{"formula": "silanol-terminated SiO₂ (α-cristobalite, (101) face) with 4.9 single ≡Si–OH sites per nm²", "case": "surface Si atom (bonded to 3 O, and to F of the adsorbate; 1.4 Å below the adsorbate-free surface's top heavy atom) beside reacted F2 (split into F (on Si) and FHO (with OH from the slab, with no bond to the surface)), coverage 0.61 × 10¹⁴ cm⁻²", "xc": "r2SCAN on r2SCAN+rVV10 geometries", "remark": "other products may be lower", "ground-state q_Bader(Si) [e]": 3.24, "atoms-in-molecules (AIM) charge on Si with the core vacancy present and its charge counted [e]": 3.54}
{"formula": "OH-terminated Si(111) (one OH per surface Si atom)", "case": "surface Si atom (bonded to O and 3 Si; 1.7 Å below the surface's top heavy atom; one of 9 alike)", "xc": "r2SCAN on r2SCAN+rVV10 geometries", "remark": "an idealized termination", "ground-state q_Bader(Si) [e]": 0.81, "atoms-in-molecules (AIM) charge on Si with the core vacancy present and its charge counted [e]": -0.33}
{"formula": "4H-SiC", "case": "complex formed by substitutional B on the C site and substitutional F on the C site, 4H polytype, charge 0, on the C site with 4 Si at 1.89 Å, atom: Si with 2 C at 1.88 Å and 1 B at 1.97 Å, 2.0 Å from the defect", "xc": "DFT-r2SCAN", "Si Bader charge q (ground state) [e]": 1.88, "Δq_Bader(Si) relative to the pristine bulk [e]": -0.85}
{"formula": "bare (0001) face of beta-Si₃N₄", "case": "surface Si atom (bonded to 3 N, and to Cl of the adsorbate; 0.3 Å below the adsorbate-free surface's top heavy atom) beside reacted SiH2Cl2 (split into ClH2Si (on N and Si) and Cl (on Si)), coverage 0.67 × 10¹⁴ cm⁻²", "xc": "r2SCAN on r2SCAN+rVV10 geometries", "remark": "the surface is metastable, as it has a lower form; other products may be lower", "ground-state q_Bader(Si) [e]": 2.97, "atoms-in-molecules (AIM) charge on Si with the core vacancy present and its charge counted [e]": 2.75}
{"formula": "bare CoSi₂(111) slab whose topmost trilayer is Si–Co–Si", "case": "surface Si atom (bonded to 3 Co and 2 Si, and to Cl of the adsorbate; level with the adsorbate-free surface's top heavy atom) beside reacted Cl2 (split into 2 × Cl (on Co and Si)), coverage 0.91 × 10¹⁴ cm⁻²", "xc": "r2SCAN on r2SCAN+rVV10 geometries", "remark": "other products may be lower", "ground-state q_Bader(Si) [e]": 0.94, "atoms-in-molecules (AIM) charge on Si with the core vacancy present and its charge counted [e]": 0.01}